Computed values

Formula	Space group	Theory	Remark	Energy of mixing from Ca2FeN2 and Ca2MnN2 in the C2/m structure [meV/atom]
monoclinic Ca4MnFeN4	Cm	AM05	not the ground state; doubtful: it includes the strain energy of another functional's geometry	-0.712